First-principles data

| Formula | Symmetry | System | Functional | Remark | Formation energy [eV] |
|---|---|---|---|---|---|
| CsKZnSn | Ama2 | point defect V_Sn (q = 0), 32-atom cell, from the pure elements | SevenNet-l3i5 (machine-learned potential) | - | 1.06 |
| Sc3Pt2Sn3 | P31m | point defect V_Sc (q = 0), 24-atom cell, from the pure elements | PET-MAD-S 1.6 (machine-learned potential) | - | 2.81 |
| Hf5MoSi4 | P4/m | point defect Hf_i (q = 0), 30-atom cell, from the pure elements | PET-MAD-S 1.6 (machine-learned potential) | - | 4.59 |
| Sc5In2AlN8 | C222 | point defect Al_In (q = 0), 48-atom cell, from the pure elements | HSE | doubtful: it includes the strain energy of another functional's geometry | -2.82 |
| La2ScZrAs4 | P2/m | point defect V_La (q = 0) (site 2 of 2), 32-atom cell, from the pure elements | r²SCAN+SOC | doubtful: it includes the strain energy of another functional's geometry | 4.67 |
| tetragonal germanium phosphide | I4mm | point defect H_i (q = 0), 32-atom cell, P-rich | HSE | doubtful: it includes the strain energy of another functional's geometry | 0.98 |
| SrTa3O6 | R3m | point defect V_Sr (q = 0), 50-atom cell, from the pure elements | rMS-RPBEl | doubtful: it includes the strain energy of another functional's geometry | -3.95 |
| PtAg7 | Fm-3m | point defect V_Pt (q = 0), 32-atom cell, Pt-rich | HSE | doubtful: it includes the strain energy of another functional's geometry | 1.49 |
| K2Cu3Se4O12 | P-1 | neutral Cu vacancy (site 1 of 2), 42-atom cell, from the pure elements | HSE | doubtful: it includes the strain energy of another functional's geometry | 4.64 |
| Li2InGaSe4 | I-4 | point defect Ga_Li (q = 0) (site 1 of 2), 40-atom cell, from the pure elements | WC | doubtful: it includes the strain energy of another functional's geometry | 2.85 |
| SnGe3S2Se2 | R3m | point defect Sn_Ge (q = 0) (site 2 of 3), 32-atom cell, from the pure elements | LDA | doubtful: it includes the strain energy of another functional's geometry | -0.22 |
| BaPt3 | C2/m | neutral Pt vacancy (site 2 of 3), 36-atom cell, Pt-rich | MACE-MPA-0 (machine-learned potential) | - | 0.60 |
| Ca3AuIn3Ge2 | P31m | point defect B_i (q = 0), 27-atom cell, from the pure elements | SCAN+rVV10 | doubtful: it includes the strain energy of another functional's geometry | 3.03 |
| RaHfS3 | Amm2 | point defect F_i (q = 0), 30-atom cell, from the pure elements | GGA-PBEsol | - | -2.05 |
| Ba3Mg2Zn | P4/mmm | point defect Zn_i (q = 0), 24-atom cell, from the pure elements | LDA | doubtful: it includes the strain energy of another functional's geometry | 0.76 |
| Sr3PdSn3Bi2 | P31m | point defect V_Sn (q = 0), 27-atom cell, from the pure elements | GGA-PBEsol | - | 0.85 |
| MgMn2Cl6 | C2/m | point defect V_Cl (q = 0) (next to 2 Mg and 1 Mn), 36-atom cell, from the pure elements | r²SCAN | not the ground state; doubtful: it includes the strain energy of another functional's geometry | 4.64 |
| InAlAsSb | P3m1 | point defect As_Sb (q = 0) (next to 4 In), 32-atom cell, from the pure elements | LDA | doubtful: it includes the strain energy of another functional's geometry | -0.34 |
| Cd4Hg3S6Se | R3m | point defect V_Cd (q = 0) (site 2 of 4), 42-atom cell, from the pure elements | PET-OMat-S+D3(BJ) (machine-learned potential) | - | 3.77 |
| Ba3InSe4Cl | I4/mcm | point defect V_In (q = 0), 36-atom cell, from the pure elements | r²SCAN | - | 3.96 |
| CsLi2YBr6 | P1 | point defect V_Br (q = 0) (site 4 of 6), 30-atom cell, from the pure elements | LDA | doubtful: it includes the strain energy of another functional's geometry | 4.83 |
| KCa2O6I | R3 | point defect Ca_I (q = 0), 40-atom cell, from the pure elements | HSE | doubtful: it includes the strain energy of another functional's geometry | 3.57 |
| NbPd2Al | P4/mmm | point defect Nb_Al (q = 0), 32-atom cell, from the pure elements | GGA-PBEsol | - | 2.59 |
| CaMg2Cu2 | C2/m | point defect B_i (q = 0), 45-atom cell, from the pure elements | LDA | doubtful: it includes the strain energy of another functional's geometry | 1.55 |
| GaAlAs2 | P1 | point defect V_Al (q = 0) (site 2 of 3), 24-atom cell, from the pure elements | r²SCAN | doubtful: it includes the strain energy of another functional's geometry | 4.27 |
| Cu2Sb2Se5 | - | point defect V_Se (q = 0) (next to 2 Cu) in a sheet, 36-atom cell, from the pure elements | r²SCAN+SOC | doubtful: it includes the strain energy of another functional's geometry | 0.40 |
| Co2NiAgAl4 | Cmmm | point defect Ag_Al (q = 0), 32-atom cell, from the pure elements | GGA-PBEsol | - | 1.37 |
| Ba2Zn4InGe3 | P-4m2 | point defect V_Zn (q = 0) (site 1 of 3), 30-atom cell, from the pure elements | HSE | doubtful: it includes the strain energy of another functional's geometry | 1.16 |
| ScNbPt2Sn2 | Pmn2_1 | point defect Sn_Pt (q = 0) (next to 1 Nb, 3 Sc and 4 Sn), 24-atom cell, from the pure elements | GGA-PBEsol | - | 5.16 |
| Mg2Ga3AlO8 | R3m | point defect V_O (q = 0) (next to 2 Ga and 2 Mg), 28-atom cell, from the pure elements | HSE | doubtful: it includes the strain energy of another functional's geometry | 5.56 |
| BaPtN | P4_2/mmc | point defect V_N (q = 0), 24-atom cell, from the pure elements | MACE-MPA-0 (machine-learned potential) | - | 1.42 |
| Pb2Cd2S3Te | Pm | point defect V_Cd (q = 0) (next to 3 S and 1 Te), 32-atom cell, from the pure elements | r²SCAN+rVV10 | doubtful | 2.41 |